Q: What does r2SCAN give for the monoclinic thallium scandium oxide Tl₃Sc₅O₁₂(001) surface (Pm)?
A: The surface energy is 1.29 J/m2.

Task: estimate the r²SCAN+U+rVV10 result for the tetragonal titanium tungsten oxide TiWO₅(111) surface (P4/n).
Answer: surface energy 0.78 J/m2

Task: estimate the r2SCAN result for the tetragonal intermetallic HfAu₂(001) surface (I4/mmm).
Answer: surface energy 1.68 J/m2

Q: What does r²SCAN+rVV10 give for the triclinic SnSb₃S₃Br₅(101̄) surface (P1)?
A: The surface energy is 0.19 J/m2.

Task: estimate the r2SCAN result for the orthorhombic strontium scandium aluminum oxide Sr₂ScAlO₅(110) surface (Ima2).
Answer: surface energy 1.48 J/m2

Q: What does r2SCAN give for the cubic intermetallic MgPdSn(331) surface (F4̄3m)?
A: The surface energy is 1.00 J/m2.

Q: What does r2SCAN give for the rhombohedral actinium palladium silicide Ac₂Pd₆Si(202̄5) surface (R3̄m)?
A: The surface energy is 1.13 J/m2.

Task: estimate the r2SCAN result for the tetragonal Sr₁₁P₆O₂(102) surface (P4̄m2) (remark: perhaps lowered by a distortion).
Answer: surface energy 0.72 J/m2